First-principles data

compound, space group, case, functional, remark, result, measured
zinc-blende CdO(110), -, 5.4 Å thick film, DFT (PBE), -, E_vac − E_VBM 5.5 eV, -
hcp Au, "P6₃/mmc, #194", "neutral Bᵢ, 36-atom simulation cell, with respect to the elemental phases", r2SCAN meta-GGA, doubtful, formation energy 1.6 eV, -
γ-CuTi-type TiAg(100), -, 7.3 Å thick film, DFT (PBE), -, work function Φ 3.6 eV, -
6H-ZnS, "P6₃mc, #186", "neutral V_Zn (site 2 of 3), 36-atom host supercell, S-rich regime", DFT-LDA, -, formation energy 2.3 eV, -
orthorhombic PtPdGeSi, "Pmn2₁, #31", -, PET-OMat-S (machine-learned potential), -, atomic volume 16 Å³ per atom, -
Si2N2O, Cmc21, "neutral N vacancy, 30-atom cell, from the pure elements", PET-OMat-S (machine-learned potential), -, formation energy 5.1 eV, -
orthorhombic Pd₃PtS₄, "Fmmm, #69", -, HSE06 hybrid DFT, doubtful, calculated bandgap 0.8 eV, -
cubic Ag₃Bi, "Pm3̄m, #221", -, DFT (PBEsol), doubtful, DOS near E_F (about ±0.4 eV) 0.309 states/eV per atom, -
monoclinic Ti₃PtSi₄, "Pm, #6", "Al_Si (site 2 of 4), doped with 25% aluminum", r2SCAN meta-GGA, -, DOS near E_F (about ±0.4 eV) 0.526 states/eV per atom, -
IrO2, P42/mnm, "neutral O vacancy, 24-atom cell", r2SCAN meta-GGA, -, average outward movement of the atoms coordinating the defect site -0.131 Å; maximum host-atom displacement Δr_max 0.208 Å, -
hcp Rh, P63/mmc, "(0001) surface, 10.8 Å film", r2SCAN meta-GGA, -, work function Φ 5.2 eV, "Rh (fcc, Fm-3m): work function 4.75 eV (polycrystal)"
cubic YSc₃Cu₄, "Im3̄m, #229", -, DFT (PBEsol), -, bulk modulus K 92 GPa, -
hexagonal SmY, "P6̄m2, #187", "neutral V_Y (site 1 of 2), 32-atom host supercell, Sm-rich regime", SevenNet-0 (machine-learned potential), -, formation energy 1.0 eV, -
orthorhombic TiRuIrAl, "Cmm2, #35", at a (110) biaxial strain of +3.6%, DFT (PBEsol), -, a 4.185 Å; b-axis length 4.450 Å; lattice parameter c 6.198 Å, -
trigonal TiSn₂SSe₅, "P3m1, #156", "neutral V_Ti, 36-atom simulation cell, with respect to the elemental phases", SevenNet-l3i5+D3(BJ) (machine-learned potential), -, formation energy 5.3 eV, -
CuNi₃, -, "(111)-oriented film, film thickness ~8 Å", r2SCAN meta-GGA, -, magnetic moment per atom 0.5 Bohr magnetons per atom, -